formula	space group	case	theory	remark	result	lab value
lithium iron fluoride Li3FeF6	P-31m, No. 162	V_F^× defect, pure-element reservoirs, 30-atom supercell	WC	doubtful: it includes the strain energy of another functional's geometry	formation energy 3.56 eV	-
Mg2ZnO3	I4/mmm	(001) surface, 12.7 Å film	r2SCAN meta-GGA	-	EA 1.86 eV	-
KMgNiO6I	P312, No. 149	-	PET-OMat-S (machine-learned potential)	-	volume per atom 15.7 A^3/atom	-
YSb2O4Br	P4/mmm, No. 123	-	HSE06 hybrid DFT	-	calculated Eg 1.45 eV	-
8H-SiC	-	Al_Si defect (site 1 of 4), x_Al = 12.5%	DFT-LDA	doubtful	net magnetic moment of the simulation cell (spin only) 0.004 Bohr magnetons; maximum local spin moment 0.003 Bohr magnetons	-
potassium telluride K2Te	Fm-3m, No. 225	V_Te^× defect, 24-site supercell, μ_K at the K-rich limit	r2SCAN meta-GGA	-	formation energy 0.60 eV	-
intermetallic AgIn	C2/m, No. 12	(1 0 0)-oriented surface, thickness t = 4.9 Å	DFT (PBE)	-	calculated Eg 0.00 eV	-
Cu3Pt	Pm-3m	(111) surface, 6.5 Å film	MEAM (force field)	-	surface energy σ 1.39 J/m2	-
platinum nickel silicide PtNiSi2	Pmc2_1, No. 26	(0 1 0)-oriented surface, thickness t = 17.6 Å	r2SCAN meta-GGA	-	surface energy σ 2.21 J/m2	-
TiGeSi	Imm2, No. 44	(0 1 0)-oriented surface, thickness t = 8.7 Å	DFT (PBE)	-	surface energy σ 1.49 J/m2	-
indium gallium selenide In2GaSe4	-	2D slab	DFT (PBEsol)	doubtful	work function Φ 4.13 eV	-
Mg3CdZn2O6	P3m1	-	PBE+D3(BJ)	-	hole conductivity effective mass (directional harmonic mean) 1.123 m_0	-
Sn2GeSeTe2	P3m1, No. 156	(11-20)-oriented surface, thickness t = 6.4 Å	SCAN	-	VBM depth below vacuum 4.64 eV	-
rhombohedral In2O3	-	(0001)-oriented surface, thickness t = 9.8 Å	rev-vdW-DF2	-	VBM depth below vacuum 6.66 eV	In2O3 (Ia-3): ionisation energy = 8.15 eV
Bi2Sb2STe5	Cm, No. 8	V_Sb^× defect (site 1 of 2), pure-element reservoirs, 30-atom supercell	DFT-LDA	doubtful: it includes the strain energy of another functional's geometry	formation energy 2.73 eV	-
tungsten molybdenum sulfide W3MoS8	P-6m2, No. 187	Sc_Mo defect, 1-in-4 replacement	r2SCAN+D3(BJ)	doubtful: the moment doesn't fit the electron count, so bands are partly filled on this k-mesh	net magnetic moment of the simulation cell (spin only) 1.994 Bohr magnetons; maximum local spin moment 0.337 Bohr magnetons	-